compound & symmetry & functional & remark & result \\
\hline
MgAg2SiS4 & I-42m & LDA & - & elastic stiffness constant C33 92.18 GPa; elastic stiffness constant C44 24.99 GPa; νH 0.385; longitudinal sound speed in the polycrystalline material 4.997 km/s; S-wave velocity of the polycrystalline material 2.165 km/s; θD^el 266.3 K \\
CuYGe & #186 & r2SCAN & doubtful & elastic stiffness constant C33 115.7 GPa; elastic stiffness constant C44 59.73 GPa; νH 0.238; longitudinal sound speed in the polycrystalline material 5.225 km/s; S-wave velocity of the polycrystalline material 3.064 km/s; θD^el 378.2 K \\
Ba2NCl & R-3m & PBEsol & - & elastic stiffness constant C33 83.23 GPa; elastic stiffness constant C44 23.66 GPa; νH 0.308; longitudinal sound speed in the polycrystalline material 3.811 km/s; S-wave velocity of the polycrystalline material 2.007 km/s; θD^el 223.4 K \\
NbAg5 & #123 & PBEsol & - & elastic stiffness constant C33 168.0 GPa; elastic stiffness constant C44 58.22 GPa; νH 0.384; longitudinal sound speed in the polycrystalline material 4.137 km/s; S-wave velocity of the polycrystalline material 1.795 km/s; θD^el 236.2 K \\
TiPd5Sb & #123 & PBEsol & - & elastic stiffness constant C33 218.1 GPa; elastic stiffness constant C44 62.67 GPa; νH 0.350; longitudinal sound speed in the polycrystalline material 4.851 km/s; S-wave velocity of the polycrystalline material 2.332 km/s; θD^el 307.4 K \\
ZrNi6P4 & #187 & PBEsol & - & elastic stiffness constant C33 315.7 GPa; elastic stiffness constant C44 65.03 GPa; νH 0.351; longitudinal sound speed in the polycrystalline material 6.389 km/s; S-wave velocity of the polycrystalline material 3.063 km/s; θD^el 451.9 K \\
Sb4Se3 & R-3m & rVV10 & - & elastic stiffness constant C33 40.57 GPa; elastic stiffness constant C44 25.52 GPa; νH 0.266 \\
Zn3InAlS6 & R3 & PBEsol & - & elastic stiffness constant C33 108.4 GPa; elastic stiffness constant C44 23.48 GPa; maximum zone-centre vibrational frequency of the computational cell 436.2 cm^-1; νH 0.274; longitudinal sound speed in the polycrystalline material 4.697 km/s; S-wave velocity of the polycrystalline material 2.620 km/s \\
ScTa2Ga4 & #139 & PBEsol & - & elastic stiffness constant C33 268.5 GPa; elastic stiffness constant C44 74.17 GPa; νH 0.258; longitudinal sound speed in the polycrystalline material 5.038 km/s; S-wave velocity of the polycrystalline material 2.879 km/s; θD^el 371.6 K \\
Ti2Pd2NiCuZn2 & #115 & PBEsol & - & elastic stiffness constant C33 182.9 GPa; elastic stiffness constant C44 80.86 GPa; νH 0.391; longitudinal sound speed in the polycrystalline material 5.056 km/s; S-wave velocity of the polycrystalline material 2.143 km/s; θD^el 302.3 K \\
Ta2CSb & #194 & HSE06 & - & elastic stiffness constant C33 337.4 GPa; elastic stiffness constant C44 126.8 GPa; νH 0.282; longitudinal sound speed in the polycrystalline material 5.082 km/s; S-wave velocity of the polycrystalline material 2.801 km/s; θD^el 371.7 K \\
Hf2NbSe2Te4 & #156 & HSE06+D3(BJ) & - & elastic stiffness constant C33 70.83 GPa; elastic stiffness constant C44 28.70 GPa; νH 0.172 \\
ScPd2Zn3 & #191 & HSE06 & - & elastic stiffness constant C33 214.3 GPa; elastic stiffness constant C44 42.67 GPa; νH 0.327; longitudinal sound speed in the polycrystalline material 4.769 km/s; S-wave velocity of the polycrystalline material 2.418 km/s; θD^el 318.1 K \\
YScAlN3 & #156 & PBEsol & - & elastic stiffness constant C33 428.7 GPa; elastic stiffness constant C44 124.5 GPa; νH 0.249; longitudinal sound speed in the polycrystalline material 8.563 km/s; S-wave velocity of the polycrystalline material 4.952 km/s; θD^el 730.7 K \\
HfNb2Mo3N6 & #149 & PBEsol & - & elastic stiffness constant C33 786.0 GPa; elastic stiffness constant C44 261.9 GPa; νH 0.253; longitudinal sound speed in the polycrystalline material 7.867 km/s; S-wave velocity of the polycrystalline material 4.523 km/s; θD^el 686.2 K \\
Pt8Cu & I4/mmm & PBEsol & - & elastic stiffness constant C33 355.2 GPa; elastic stiffness constant C44 106.8 GPa; νH 0.359; longitudinal sound speed in the polycrystalline material 4.371 km/s; S-wave velocity of the polycrystalline material 2.048 km/s; θD^el 280.4 K \\